| Formula | Symmetry | Functional | Computed minimum direct band gap [eV] |
|---|---|---|---|
| rhombohedral Y2In2AlN5 | R-3m, No. 166 | evGW0@r2SCAN | 2.471 |